Computed values

Compound	Space group	Theory	Result
tetragonal Cu1 Pd14 Ta1	P4/mmm, #123	r2SCAN	unscreened Drude plasma energy 4.26 eV; smallest principal value of unscreened ħω_p 3.74 eV; energy of the lowest plasmon mode 8.19 eV; LSPR quality factor −ε′/ε″ (λ = 633 nm) 0.51; solar-weighted absorptance of an optically thick sample 31 %; daylight transmission at 10 nm thickness 20 %
HfZr3CN3	Pm-3m	r2SCAN	unscreened Drude plasma energy 7.15 eV; energy of the lowest plasmon mode 2.66 eV; width of the transparency window above the plasmon 0.00 eV; LSPR quality factor −ε′/ε″ (λ = 633 nm) 3.5; solar-weighted absorptance of an optically thick sample 24 %; daylight transmission at 10 nm thickness 75 %
tetragonal Ge2 Nd1 Pt2	I4/mmm, #139	r2SCAN	unscreened Drude plasma energy 5.24 eV; smallest principal value of unscreened ħω_p 4.76 eV; energy of the lowest plasmon mode 14.67 eV; LSPR quality factor −ε′/ε″ (λ = 633 nm) 0.19; solar-weighted absorptance of an optically thick sample 41 %; daylight transmission at 10 nm thickness 41 %
monoclinic B1 S5 Y6	C2/m, #12	r2SCAN	unscreened Drude plasma energy 4.48 eV; smallest principal value of unscreened ħω_p 4.36 eV; LSPR quality factor −ε′/ε″ (λ = 633 nm) 0.06; solar-weighted absorptance of an optically thick sample 53 %; daylight transmission at 10 nm thickness 64 %; interband ε2 averaged over 800–2500 nm 5.4
orthorhombic Ba1 Mg10 Sr1	Pmmm, #47	r2SCAN	unscreened Drude plasma energy 4.41 eV; smallest principal value of unscreened ħω_p 4.03 eV; energy of the lowest plasmon mode 9.59 eV; LSPR quality factor −ε′/ε″ (λ = 633 nm) 1.1; solar-weighted absorptance of an optically thick sample 27 %; daylight transmission at 10 nm thickness 28 %
tetragonal Pd14 Sc1 Zr1	P4/mmm, #123	r2SCAN	unscreened Drude plasma energy 3.92 eV; smallest principal value of unscreened ħω_p 3.60 eV; energy of the lowest plasmon mode 8.54 eV; solar-weighted absorptance of an optically thick sample 37 %; daylight transmission at 10 nm thickness 17 %; spectral width of the hyperbolic regime 0.00 eV
hexagonal As1 C2 Nb3	P6_3/mmc, #194	r2SCAN	unscreened Drude plasma energy 4.68 eV; smallest principal value of unscreened ħω_p 4.58 eV; energy of the lowest plasmon mode 22.05 eV; LSPR quality factor −ε′/ε″ (λ = 633 nm) 0.28; solar-weighted absorptance of an optically thick sample 35 %; daylight transmission at 10 nm thickness 19 %
BaAu3GaAl	Cmcm	r2SCAN	unscreened Drude plasma energy 4.10 eV; smallest principal value of unscreened ħω_p 3.84 eV; energy of the lowest plasmon mode 10.40 eV; LSPR quality factor −ε′/ε″ (λ = 633 nm) 0.42; solar-weighted absorptance of an optically thick sample 37 %; daylight transmission at 10 nm thickness 30 %
tetragonal Pb1 Pd2 Tm2	P4/mbm, #127	r2SCAN	unscreened Drude plasma energy 4.59 eV; smallest principal value of unscreened ħω_p 3.83 eV; energy of the lowest plasmon mode 13.41 eV; LSPR quality factor −ε′/ε″ (λ = 633 nm) 0.05; solar-weighted absorptance of an optically thick sample 40 %; daylight transmission at 10 nm thickness 25 %
LaMnNiP2	I-4m2	r2SCAN	unscreened Drude plasma energy 3.40 eV; smallest principal value of unscreened ħω_p 3.19 eV; energy of the lowest plasmon mode 15.83 eV; solar-weighted absorptance of an optically thick sample 51 %; daylight transmission at 10 nm thickness 29 %; spectral width of the hyperbolic regime 0.00 eV
monoclinic Mg1 Pd3 Sb1	P2/m, #10	r2SCAN	unscreened Drude plasma energy 4.13 eV; smallest principal value of unscreened ħω_p 3.50 eV; LSPR quality factor −ε′/ε″ (λ = 633 nm) 0.30; solar-weighted absorptance of an optically thick sample 39 %; daylight transmission at 10 nm thickness 26 %; spectral width of the hyperbolic regime 0.00 eV
orthorhombic Au2 Ga4 Sr1 Y1	Amm2, #38	r2SCAN	unscreened Drude plasma energy 3.61 eV; smallest principal value of unscreened ħω_p 3.55 eV; energy of the lowest plasmon mode 13.37 eV; LSPR quality factor −ε′/ε″ (λ = 633 nm) 0.06; solar-weighted absorptance of an optically thick sample 41 %; daylight transmission at 10 nm thickness 21 %